Simulation summary

With r2SCAN ΔSCF on r2SCAN+rVV10 geometries, we obtain for a C atom (bonded to 3 H and O) of intact adsorbed SiMe3(OMe) on dehydrated amorphous SiO2 with strained, exposed Si sites and 1.4 free OH/nm² (0.69 nm⁻² coverage) (remark: its lab check passed, but had no case like this; one small patch, and a learned potential made the glass; the surface is metastable, as it has a lower form) a binding energy Eb of the carbon 1s level with respect to the vacuum level of the surface without adsorbates (calibrated to one measured line) of 293.20 eV.